Ti2Ni3As4 in No. 164 by r2SCAN+rVV10 -> formation energy -0.62 eV atom⁻¹
SrBeSi5 in No. 14 by r²SCAN -> formation energy -0.14 eV atom⁻¹